1. non-crystalline InGaZnO4, O atom (bonded to 1 In, 1 Ga and 1 Zn; 3.80 Å from the defect) at interstitial H (charge +1; as a hydroxyl; nearest metals In at 2.6 Å, Ga at 2.7 Å, Zn at 2.7 Å, Zn at 2.8 Å and Ga at 3.0 Å): HSE06 on r2SCAN geometries (remark: such values missed their lab check; a learned potential made the glass) ¹⁷O NMR quadrupolar coupling parameter C_Q 4.91 MHz